{"compound": "solid Al(C9H11F6N2O)(Me)2 (C9H11F6N2O has SMILES CN(C)CCN=C(C=C([O-])C(F)(F)F)C(F)(F)F)", "system": "molecular crystal, space group P21/c, 4 formula units per primitive cell, hypothetical packing copied from the In analogue, an ordered model of a disordered crystal", "method": "r2SCAN+rVV10//rev-vdW-DF2", "remark": "the same calculation in rev-vdW-DF2 missed its lab check on differences between like compounds; melting and decomposition are ignored", "log10 of the 25 °C saturation vapor pressure in Pa": -2.9, "log10 of the 75 °C saturation vapor pressure in Pa": 0.0, "log10 of the 125 °C saturation vapor pressure in Pa": 2.1, "sublimation point at 1 Torr [K]": 399}
{"compound": "adsorbed PF3 on CoSi(100) (mixed Co/Si termination, 15.4 Si/nm² preadsorbed)", "system": "1.56 nm² surface supercell", "method": "rev-vdW-DF2", "remark": "the layer is metastable", "longest F-P bond length in the adsorbate [Å]": 1.60}
{"compound": "Ta at the coincidence interface of Mo(110) with Ta-terminated WC-type TaN(0001)", "system": "one solute per 1.05 nm² of interface, lattice-matched at 15:14 surface cells with a 0.4° twist, mismatch strain of 1.4% and -0.7% taken up by TaN", "method": "RPBE", "remark": "the same calculation in r2SCAN missed its lab check; an idealized interface, with no sites tried inside the TaN", "solute-induced change in the work of separation per solute atom in the Rice-Wang model, solute on the TaN side after fracture (negative = embrittling) [eV]": 1.67}
{"compound": "isolated neutral S–Hg atom pair", "system": "lowest electronic state found, relative to the separated-atom limit", "method": "scalar-relativistic r2SCAN", "remark": "not checked against measurements", "interaction energy at a separation of 0.3 Å [eV]": 7521.4, "interaction energy at a separation of 0.35 Å [eV]": 5068.4, "interaction energy at a separation of 0.4 Å [eV]": 3526.3, "interaction energy at a separation of 0.45 Å [eV]": 2504.6, "interaction energy at a separation of 0.5 Å [eV]": 1818.5, "interaction energy at a separation of 0.6 Å [eV]": 1024.3}
{"compound": "CF on O-precovered Ru(0001) (quarter monolayer, hcp hollows, 2×2 periodicity)", "system": "molecularly adsorbed at 0.99 per nm²", "method": "r2SCAN+rVV10", "remark": "not checked against measurements; at best metastable, as a reacted form is lower in r2SCAN+rVV10", "adsorption energy, defined as E(adsorbate/surface) − E(surface) − E(free adsorbate) [eV]": -4.97}
{"compound": "B2Mo2Os", "space_group": "No. 58", "system": "geometry optimized at the r²SCAN level, axis convention c < a < b", "method": "LAK + Boltzmann transport with a constant mean free path", "remark": "the same calculation in r2SCAN missed its lab check", "apparent carrier density 1/(e·abs(⟨R_H⟩)) at 295 K [×10²² cm⁻³]": 7.09, "μ_Hall/ℓ (T = 295 K, MFP ℓ in nm) [cm²/Vs]": 0.728}
{"compound": "amorphous TiO2 with 4.1 OH per nm²", "system": "H2O adsorbed on a full inhibitor layer of 3-hexyne (bound by hexyne + H* → C6H11*; 2.7 per nm²), 1.46 nm² cell", "method": "transition-state theory on r2SCAN+rVV10", "remark": "this method missed its lab check on layers' densities and losses; one patch of a glass that a learned potential made", "Arrhenius activation energy E_a,des for desorption of the intact molecule, T = 250 °C [eV]": 0.78, "log10 of the pre-exponential factor for molecular desorption in s⁻¹ at 250 °C": 16.2, "decadic logarithm of the molecular desorption rate constant in s⁻¹ at 150 °C": 7.0, "decadic logarithm of the molecular desorption rate constant in s⁻¹ at 250 °C": 8.8, "decadic logarithm of the molecular desorption rate constant in s⁻¹ at 350 °C": 9.9, "decadic logarithm of the molecular desorption rate constant in s⁻¹ at 450 °C": 10.8}
{"compound": "Si(100)-2×1:H, with a single H on every dimer atom", "system": "reaction Si-H* + SiH3Cl → Si-SiH3* + HCl, 1.18 nm² surface unit cell", "method": "HSE06-D3(BJ)//r2SCAN+rVV10", "remark": "not checked against measurements", "adsorbed-product state energy with respect to the isolated reactants [eV]": 0.28, "ΔE_rxn (separated reactants → separated products) [eV]": 0.44, "desorption energy of the gaseous by-product [eV]": 0.16}
{"compound": "lone aluminum atom adsorbed on the (311) plane of its own fcc crystal (Al)", "system": "non-reconstructed surface", "method": "r2SCAN + transition-state theory with an assumed prefactor", "remark": "this method missed its lab check; no saddle was resolved above the path's highest minimum; the saddle point is unconfirmed", "log₁₀(D_∥ / cm² s⁻¹) of the defect at 300 °C, parallel to [0-11]": -5.6, "decimal logarithm of the thickness-weighted surface mass diffusivity δD in cm³/s at 100 °C, [0-11] direction": -18.2, "decimal logarithm of the thickness-weighted surface mass diffusivity δD in cm³/s at 300 °C, [0-11] direction": -15.6, "decimal logarithm of the thickness-weighted surface mass diffusivity δD in cm³/s at 400 °C, [0-11] direction": -14.8}
{"compound": "adsorbed SiH3N(CH3)2 on NiSi(111) (mixed Ni/Si termination, 2.6 Si/nm² preadsorbed)", "system": "1.16 nm² surface supercell", "method": "rev-vdW-DF2", "remark": "this method missed its lab check on clean surfaces", "energy of adsorption (negative = exothermic) [eV]": -0.90}
{"compound": "AlSb", "space_group": "No. 216", "system": "γ-line for a rigid shift of 1/6[11-2] on the (111) plane, twinning-type slip in the glide set, adjacent to an intrinsic stacking fault", "method": "r2SCAN", "remark": "not checked against measurements", "γ_us (normal relaxation only, referenced to perfect crystal) [mJ/m²]": 1143, "fractional slip displacement at the energy maximum, relaxed only along the plane normal": 0.5, "maximum restoring stress, relaxation along the plane normal only [GPa]": 14.65, "total fault energy after complete slip with respect to the perfect lattice (normal relaxation only) [mJ/m²]": 28.4}
{"compound": "Σ19 (532)[-111] symmetric tilt grain boundary in CsCl-type IrAl", "method": "r2SCAN", "minimum Al–Al separation [Å]": 2.63, "shortest Al-Ir contact [Å]": 2.43, "minimum Ir–Ir separation [Å]": 2.68}
{"compound": "dissociation step *COOH → *CO + *OH on the (111) facet of Ni", "method": "r2SCAN+rVV10//rev-vdW-DF2", "remark": "not checked against measurements", "reaction energy E_rxn, non-interacting separate adsorbates [eV]": -1.19}
{"compound": "dipolar dissociation (DD) channel e⁻ + ZnCl(OSiH3) → Cl⁻ + [Zn(OSiH3)]⁺ + e⁻ (gas phase)", "method": "CCSD(T)//ωB97X-D3(BJ)", "remark": "not checked against measurements", "thermodynamic threshold energy at 0 K [eV]": 9.69}
{"compound": "(0001)-oriented β-Si3N4 with 6.0 NH2 and 6.0 NH surface species per nm²", "system": "band of the antisymmetric N-H stretch of weakly hydrogen-bonded NH2 bonded to Si (one mode per cell) at the reacting site after the step N-MoCl4* + NH3 → N-MoCl3(NH2)* + HCl (earlier: MoCl5 binds at N-H and loses Cl as HCl; one surface proton had also moved), 1.5 nm² supercell", "method": "PBEsol", "remark": "such values missed their lab check in r2SCAN+rVV10; the product may have lower forms", "harmonic wavenumber [cm-1]": 3459}
{"compound": "silicon–oxygen bond rupture by F⁻ in water for the Si(OH)3–OAl(OH)2(H2O) cluster representing aluminum silicate", "system": "3 added explicit waters, c(etchant) = 1 mol/L, along the associative path", "method": "PBE0-D3(BJ)/SMD//B3LYP-D4", "remark": "this method missed its lab check; includes the metal's uptake of water; the metal may hold too few waters; forms with a further bridge, which can be much lower, were left out", "ΔG of the reactant complex vs. separated reactants (25 °C) [kJ mol⁻¹]": -24.0, "ΔG of TS1 for Si-F bond formation at 25 °C with respect to the separate reactants [kJ mol⁻¹]": 51.2, "free energy ΔG of the reaction intermediate referenced to infinitely separated reactants (adduct, 25 °C) [kJ mol⁻¹]": 6.5, "G_rel(TS2) at 25 °C (Si–O bond rupture, isolated reactants = 0) [kJ mol⁻¹]": 13.3, "G_rel of the product complex (25 °C, reference: infinitely separated reactants) [kJ mol⁻¹]": -16.8}
{"compound": "the aqueous reaction CH3C(O)OOH + Si(OH)(GeH3)3 → CH3COOH + Si(OH)(GeH3)2(OGeH3)", "system": "undissociated molecules at 1 mol/L in pure water, no explicit solvent", "method": "ωB97M-V/C-PCM//B3LYP-D4", "remark": "checked against only a few measurements", "reaction free energy at 25 °C [kJ mol⁻¹]": -445.1}
{"compound": "silanol-terminated SiO2 (α-cristobalite, (101) face) with 4.9 single ≡Si–OH sites per nm²", "system": "Cl atom (in Cl2H3HfN2; bonded to Hf; one of 2 alike) of the adsorbed product of the step O-HfCl3* + N2H4 → O-HfCl2(NHNH2)* + HCl (earlier: HfCl4 binds at O-H and loses Cl as HCl), surface coverage 0.61 nm⁻²", "method": "r2SCAN ΔSCF on r2SCAN+rVV10 geometries", "remark": "not checked against measurements; the product may have lower forms", "Cl 2p3/2 binding energy minus that of Cl bonded to Hf in gaseous HfCl4 [eV]": -1.66, "Cl 2p3/2 initial-state shift vs. Hf-bound Cl in HfCl4(g) [eV]": -1.10, "final-state relaxation contribution to the Cl 2p3/2 chemical shift from chlorine bonded to hafnium in the free HfCl4 molecule [eV]": -0.56}
{"compound": "F interstitial in amorphous InGaZnO4", "system": "charge state -1, fluoride ion, F–In bond lengths 2.10 and 2.23 Å", "method": "r2SCAN", "remark": "a learned potential made the glass", "highest harmonic wavenumber of the defect with the host atoms frozen [cm-1]": 423, "Bader charge on that F atom [e]": -0.80}
{"compound": "F⁻-mediated aqueous-phase reaction of H2O with the silicon cluster model Si(OH)3-SiH3 that breaks the Si–Si bond", "system": "3 added explicit waters, c(etchant) = 1 mol/L, along the associative path", "method": "PBE0-D3(BJ)/SMD//B3LYP-D4", "remark": "this method missed its lab check", "free energy of activation ΔG_act (25 °C, max. rise from reactants or any prior minimum) [kJ mol⁻¹]": 71.7, "log10(k_Eyring/s⁻¹) per bond at 25 °C with 1 mol/L etchant": 0.2}
{"compound": "Mo(110) with a terrace Cl coverage of 5.4 nm⁻²", "system": "etch step *MoCl4 + *Cl → MoCl5(g) (the Mo is an adatom, and takes Cl from the terrace), surface unit cell of 1.12 nm²", "method": "rev-vdW-DF2//r2SCAN+rVV10", "remark": "not checked against measurements", "reaction barrier [eV]": 0.77, "reverse activation energy from the adsorbed products [eV]": 0.50}
{"compound": "anatase-phase TiO2 with 1 Ti replaced by Sr and 2 O replaced by F in a cell of 16 formula units", "system": "lowest-energy config. found, stress = 0, SG P-4m2", "method": "DD-PBE0 on r2SCAN+rVV10 geometries", "remark": "not checked against measurements", "calculated bandgap [eV]": 3.6}
{"compound": "w-AlN(0001) capacitor (W(110) electrodes, shorted, V = 0)", "system": "8 cation planes thick, bcc W strained to fit the film, abrupt single-domain model, polarized from bottom to top, with one N moved from the film's outermost layer into the electrode at the top interface, one per 42 Å², neutral cell", "method": "PBEsol on r2SCAN+rVV10 geometries", "remark": "not checked against measurements", "energy to remove that N from the film and insert it into the electrode [eV]": 2.85}
{"compound": "the gas-phase reaction Ge(hfac)2 → Ge(hfac) + hfac", "system": "hfac: hexafluoroacetylacetonato", "method": "a collision-limit estimate on PBE0-D3(BJ)", "remark": "not checked against measurements", "log10 of the upper-bound first-order rate constant (s⁻¹) in the high-pressure limit at 200 °C": -13.2, "log10 of the upper-bound first-order rate constant (s⁻¹) in the high-pressure limit at 300 °C": -7.2, "log10 of the upper-bound first-order rate constant (s⁻¹) in the high-pressure limit at 400 °C": -3.0}